Simulation summary

## PtNiGe₂ (space group Pmn2₁, No. 31), +1% biaxial strain in the (001) plane
DFT (r2SCAN) results
density of electronic states g(E) within roughly 0.2 eV on either side of the Fermi level: 0.301 states/eV per atom
elastic strain energy: 1.784 meV atom⁻¹
mean in-plane normal stress in the tension-positive convention: 2.125 GPa

## LiAu₃ (space group I4/mmm, No. 139), +2.25% biaxial strain in the (001) plane
PBE+D3(BJ)+SOC results
density of electronic states g(E) within roughly 0.2 eV on either side of the Fermi level: 0.276 states/eV per atom
Fermi-surface average of vF: 9.662 10⁵ m/s

## HfSi (space group Cmmm, No. 65), on the lattice of TiSi
revPBE results
density of electronic states g(E) within roughly 0.2 eV on either side of the Fermi level: 0.322 states/eV per atom
Fermi-surface average of vF: 6.797 10⁵ m/s

## Zr₃PtSi₄ (space group Pm, No. 6)
DFT (PBE) results
density of electronic states g(E) within roughly 0.2 eV on either side of the Fermi level: 0.500 states/eV per atom

## hcp Au (space group P63/mmc)
WC results
density of electronic states g(E) within roughly 0.2 eV on either side of the Fermi level: 0.308 states/eV per atom
Fermi-surface average of vF: 12.80 10⁵ m/s

## Pb₂HfTaO₆ (space group P4/mmm, No. 123)
DFT (r2SCAN) results
density of electronic states g(E) within roughly 0.2 eV on either side of the Fermi level: 0.327 states/eV per atom

## Ca2Pd2Ge (space group Fdd2)
DFT (PBEsol) results
density of electronic states g(E) within roughly 0.2 eV on either side of the Fermi level: 0.323 states/eV per atom

## TaHfN (space group P31m, No. 157)
BLYP results
density of electronic states g(E) within roughly 0.2 eV on either side of the Fermi level: 0.391 states/eV per atom